Calculated properties

r²SCAN run on trigonal Na2SrO2 in P-3m1, no. 164 finished: formation energy = -1.98 eV/atom
HSE06 run on orthorhombic Hf2ZrN4 in Cmcm, no. 63 finished: calculated band gap = 0.74 eV